CaMoO<sub>4</sub>(001) deposited on TiO<sub>2</sub>(112) [I4<sub>1</sub>/amd] was studied in r2SCAN+rVV10 with HSE06 band edges, where its E<sub>v</sub>(CaMoO<sub>4</sub>) - E<sub>v</sub>(TiO<sub>2</sub>) equals -0.78 eV and its E<sub>c</sub>(CaMoO<sub>4</sub>) - E<sub>c</sub>(TiO<sub>2</sub>) equals 0.45 eV.
NiAl on InAlAs2(110) was studied in r2SCAN with HSE06 band edges (remark: this method failed a lab check: a barrier's change between two contacts on one III–V crystal; this method failed a lab check: a barrier's change between two nitrides or other such compounds on Si or Ge), where its Schottky barrier to the conduction band equals 0.36 eV and its Schottky barrier to the valence band equals 1.00 eV.
Within r2SCAN+rVV10, SnS<sub>2</sub>/CdPSe<sub>3</sub> bilayer is found to have an areal binding energy of 12.26 meV/Å², an interlayer separation of 3.496 Å and a dipole-induced potential step at the interface of 0.034 eV.
Within r2SCAN+rVV10 with HSE06 band edges, Cr(110) on a ZnSnP<sub>2</sub>(110) substrate (remark: this method failed a lab check: a barrier's change between two metals on one substrate) is found to have a Schottky barrier to the conduction band of 0.49 eV and a Schottky barrier to the valence band of 1.23 eV.
Within r2SCAN+rVV10, the Th(110)/Sr<sub>3</sub>GeO(100) interface is found to have a d<sub>min</sub> (film–substrate) of 3.21 Å and an interfacial dipole shift of 1.21 eV.
Within r2SCAN+rVV10, the GeF<sub>2</sub>(011)/InGaSb<sub>2</sub>(100) [zincblende (110)] interface is found to have a work of interfacial separation of 0.24 J m-2, a d<sub>min</sub> (film–substrate) of 2.38 Å and an interfacial dipole shift of 0.09 eV.
Within r2SCAN+rVV10, the fcc Co(110)/RbSmO<sub>2</sub>(10-14) interface is found to have a d<sub>min</sub> (film–substrate) of 1.92 Å and an interfacial dipole shift of 3.29 eV.
Within r2SCAN+rVV10, Li<sub>2</sub>SiO<sub>3</sub>(100) covered by Cu(111) (remark: this method failed a lab check: a work of adhesion's change between two substrates) is found to have a work of separation (WoS) of 0.50 J m-2, an interfacial work of adhesion (bounded above by 2γ of the metal) of 0.50 J m-2 and a wetting angle of 137 °.
the Ru<sub>2</sub>Si(001)/hexagonal Si<sub>3</sub>N<sub>4</sub>(10-10) interface was studied in r2SCAN+rVV10 (remark: this method failed a lab check: work of separation), where its work of interfacial separation equals 2.54 J m-2.
I4/mmm In(110) on P-4m2 InGaP2(100) [zincblende (110)] was studied in r2SCAN+rVV10 (remark: this method failed a lab check: work of separation), where its work of interfacial separation equals 1.01 J m-2.
Within r2SCAN+rVV10, Pm-3m SrMg(110) on P-4m2 InGaAs2(100) [zincblende (110)] is found to have a d<sub>min</sub> (film–substrate) of 2.89 Å and an interfacial dipole shift of -1.45 eV.
Within r2SCAN+rVV10, the AlN(11-20)/Nb(100) interface (remark: an idealized interface; this method failed its lab check) is found to have an inverse interfacial capacitance density including ionic relaxation of -1.1 m²/F and an interface contribution to EOT (relaxed ions) of -0.4 Å.
Sr(111) on MoO2(100) (tugarinovite structure) was studied in r2SCAN+rVV10 (remark: this method failed its lab check), where its work of separation (WoS) equals 2.20 J m-2, its interfacial work of adhesion (bounded above by 2γ of the metal) equals 0.86 J m-2 and its wetting angle equals 0 °.
Within DFT-r2SCAN, the 6H-SiC(000-1)–PdPb<sub>2</sub> interface is found to have an interface energy per unit area of 1.58 J m-2.
Pd<sub>5</sub>B<sub>2</sub>(100) on a La<sub>2</sub>Pd<sub>2</sub>O<sub>5</sub>(110) substrate was studied in r2SCAN+rVV10 with HSE06 band edges (remark: this method failed a lab check: a barrier's change between two metals on one substrate), where its Schottky barrier to the conduction band equals 0.65 eV and its Schottky barrier to the valence band equals 2.21 eV.
amorphous Ti0.9Sn0.1O2 on GaN was studied in r2SCAN with hybrid band edges (remark: a learned potential made the glass; this method failed a lab check: barrier for electrons), where its E<sub>c</sub>(Ti<sub>0.9</sub>Sn<sub>0.1</sub>O<sub>2</sub>) - E<sub>c</sub>(GaN) equals 0.514 eV.
Zn substituting for Al, Ga or In at the In<sub>0.5</sub>Al<sub>0.5</sub>P/In<sub>0.5</sub>Ga<sub>0.5</sub>P(001) interface (1.55×10¹⁴ per cm²) was studied in DFT-HSE06, where its site energy when replacing gallium in the interior of In<sub>0.5</sub>Ga<sub>0.5</sub>P, with the main interface site taken as zero equals -0.03 eV, its energy on the Ga site in the fourth atomic layer of In<sub>0.5</sub>Ga<sub>0.5</sub>P relative to the main interface site equals 0.00 eV, its ΔE (substituting for Ga in In<sub>0.5</sub>Ga<sub>0.5</sub>P atomic layer 2, relative to the main interface site) equals 0.03 eV and its site energy when replacing aluminum in the interior of In<sub>0.5</sub>Al<sub>0.5</sub>P, with the main interface site taken as zero equals 0.15 eV.
Pnma Sb2Se3(100) on R-3m Ba3As2O8(01-12) was studied in r2SCAN+rVV10 with HSE06 band edges, where its E<sub>v</sub>(Sb<sub>2</sub>Se<sub>3</sub>) - E<sub>v</sub>(Ba<sub>3</sub>As<sub>2</sub>O<sub>8</sub>) equals 2.59 eV and its E<sub>c</sub>(Sb<sub>2</sub>Se<sub>3</sub>) - E<sub>c</sub>(Ba<sub>3</sub>As<sub>2</sub>O<sub>8</sub>) equals -2.33 eV.
Within DFT-r2SCAN, AuCu on β-Ga2O3(001) is found to have an interface energy per unit area of 1.79 J m-2.
WN(0001) on a ferroelectric orthorhombic ZrO<sub>2</sub>(210) substrate was studied in r2SCAN+rVV10 with HSE06 band edges (remark: this method failed a lab check: a barrier's change between two metals on one substrate), where its Schottky barrier to the conduction band equals 1.71 eV and its Schottky barrier to the valence band equals 3.79 eV.
the Fe(111)/TlInTe<sub>2</sub>(110) interface was studied in r2SCAN+rVV10 (remark: this method failed a lab check: work of separation), where its work of interfacial separation equals 1.46 J m-2.
AlF<sub>3</sub>(0001) deposited on rhombohedral MoS<sub>2</sub>(0001) was studied in r2SCAN+rVV10 with HSE06 band edges, where its E<sub>v</sub>(AlF<sub>3</sub>) - E<sub>v</sub>(MoS<sub>2</sub>) equals -8.76 eV and its E<sub>c</sub>(AlF<sub>3</sub>) - E<sub>c</sub>(MoS<sub>2</sub>) equals 0.58 eV.
Within r2SCAN+rVV10 with HSE06 band edges, R-3m MgCN2(11-20) on Pnma GeS(100) is found to have an E<sub>v</sub>(MgCN<sub>2</sub>) - E<sub>v</sub>(GeS) of -0.72 eV and an E<sub>c</sub>(MgCN<sub>2</sub>) - E<sub>c</sub>(GeS) of 2.62 eV.
a GaN channel with an a-Sr<sub>0.8</sub>Nb<sub>0.2</sub>O<sub>1.3</sub> dielectric was studied in r2SCAN with hybrid band edges (remark: a learned potential made the glass; this method failed a lab check: barrier for electrons), where its E<sub>c</sub>(Sr<sub>0.8</sub>Nb<sub>0.2</sub>O<sub>1.3</sub>) - E<sub>c</sub>(GaN) equals 1.534 eV.